## CsRbTeF6 [P3, trigonal], neutral F vacancy (V_F) (2-fold site), supercell of 27 atoms
r²SCAN+D4 results
total spin moment per cell: 1 μ_B
max. atomic spin moment ms: 0.233 μ_B

## Ga6SbAs5 [P31m, trigonal], neutral As vacancy (V_As) (site 1 of 2), supercell of 36 atoms
LDA results
remark: doubtful
total spin moment per cell: 0.000 μ_B
max. atomic spin moment ms: 0.000 μ_B

## TiO2-II [Pbcn], Ag substituting for Ti, 25% Ag
r2SCAN results
total spin moment per cell: 0.950 μ_B
max. atomic spin moment ms: 0.328 μ_B

## tetragonal strontium hafnate [I4/mcm, tetragonal], substitutional Bi on the Hf site (Bi_Hf), 1/8 substitution
r2SCAN results
remark: doubtful: the moment doesn't fit the electron count, so bands are partly filled on this k-mesh
total spin moment per cell: 0.778 μ_B
max. atomic spin moment ms: 0.142 μ_B

## SnPtO4 (tin platinum oxide) [I41md, tetragonal], substitutional Fe on the Pt site (Fe_Pt), dopant: Fe, 25%
PBEsol+SOC results
remark: doubtful: the moment doesn't fit the electron count, so bands are partly filled on this k-mesh
total spin moment per cell: 2.611 μ_B
max. atomic spin moment ms: 2.286 μ_B
maximum absolute site-resolved orbital moment m_orb: 0.094 μ_B

## ringwoodite (magnesium orthosilicate), substitutional Mo on the Si site (Mo_Si), 1/8 substitution
r²SCAN+rVV10 results
total spin moment per cell: 2 μ_B
max. atomic spin moment ms: 1.148 μ_B

## TiIrCoSi [F-43m], Mg substituting for Ti, 25% Mg
r2SCAN results
remark: not the ground state
total spin moment per cell: 6 μ_B
max. atomic spin moment ms: 1.444 μ_B

## red lead (Pb3O4) [Pbam, orthorhombic], substitutional Tl on the Pb site (Tl_Pb) (site 1 of 2), dopant: Tl, 16.7%
LDA results
remark: doubtful
total spin moment per cell: 0.000 μ_B
max. atomic spin moment ms: 0.000 μ_B

## antifluorite magnesium germanide, substitutional Hf on the Mg site (Hf_Mg), 1/16 substitution
r2SCAN results
remark: doubtful: the moment doesn't fit the electron count, so bands are partly filled on this k-mesh
total spin moment per cell: 1.63 μ_B
max. atomic spin moment ms: 0.457 μ_B

## K2RuF2Cl4 [C2/m, monoclinic], substitutional Ca on the K site (Ca_K), 1/8 substitution
HLE16 results
remark: doubtful: the moment doesn't fit the electron count, so bands are partly filled on this k-mesh
total spin moment per cell: 3.886 μ_B
max. atomic spin moment ms: 1.708 μ_B

## scheelite-type hafnium germanate, substitutional Ru on the Hf site (Ru_Hf), dopant: Ru, 25%
PBEsol results
total spin moment per cell: 2 μ_B

## Ca3SbBr3 [Pm-3m, cubic], neutral Br vacancy (V_Br), supercell of 28 atoms
LDA results
remark: doubtful
total spin moment per cell: 0.000 μ_B
max. atomic spin moment ms: 0.000 μ_B

## Cd4HgS4Se [P1], Sb substituting for S (site 4 of 4), 1 in 16
LDA results
remark: doubtful: the moment doesn't fit the electron count, so bands are partly filled on this k-mesh
total spin moment per cell: 0.521 μ_B
max. atomic spin moment ms: 0.189 μ_B

## pyrochlore Sc2Mn2O7, substitutional Cr on the Mn site (Cr_Mn), 1/8 substitution
r²SCAN+rVV10 results
total spin moment per cell: 23 μ_B
max. atomic spin moment ms: 2.674 μ_B

## potassium hexabromotellurate (K2TeBr6) [P21/c, monoclinic], substitutional S on the Br site (S_Br) (site 2 of 3), 1/24 substitution
PBEsol results
total spin moment per cell: 0.994 μ_B
max. atomic spin moment ms: 0.211 μ_B

## Rh-Co-Ni compound Rh12CoNi3 [P4/mmm, tetragonal], substitutional Ir on the Rh site (Ir_Rh) (site 1 of 5), dopant: Ir, 8.33%
r²SCAN+rVV10 results
remark: doubtful
total spin moment per cell: 10.3 μ_B

## rhombohedral lanthanum gallate [R-3c, rhombohedral], substitutional Nd on the La site (Nd_La), dopant: Nd, 12.5%
PBEsol results
total spin moment per cell: 3 μ_B
max. atomic spin moment ms: 2.900 μ_B

## HZn2BO4 [P21, monoclinic], neutral B vacancy (V_B), supercell of 32 atoms
LDA results
total spin moment per cell: 1 μ_B
max. atomic spin moment ms: 0.733 μ_B

## scheelite-type yttrium orthovanadate [I41/a, tetragonal], substitutional P on the O site (P_O), 1/16 substitution
PBEsol results
total spin moment per cell: 1 μ_B
max. atomic spin moment ms: 0.312 μ_B

## Al2PAs [P3m1, trigonal], neutral As self-interstitial (As_i), supercell of 64 atoms
r²SCAN+D4 results
remark: doubtful
total spin moment per cell: 0.111 μ_B
max. atomic spin moment ms: 0.020 μ_B

## thortveitite-type indium germanate, substitutional Sr on the In site (Sr_In), 1/6 substitution
r2SCAN results
total spin moment per cell: 1 μ_B
max. atomic spin moment ms: 0.200 μ_B

## InAl2P3 [R3], neutral P vacancy (site 4 of 4), 48-atom cell
optB86b-vdW results
total spin moment per cell: 0.997 μ_B
max. atomic spin moment ms: 0.047 μ_B

## KNa2NiO2 (potassium sodium nickel oxide) [I4/mmm, tetragonal], substitutional Sn on the Ni site (Sn_Ni), 1/5 substitution
HISS results
total spin moment per cell: 5 μ_B
max. atomic spin moment ms: 0.947 μ_B

## LiCl2 (lithium chloride) [P-1, triclinic], substitutional Mg on the Li site (Mg_Li), 1/8 substitution
vdW-DF-cx results
total spin moment per cell: 0.999 μ_B
max. atomic spin moment ms: 0.371 μ_B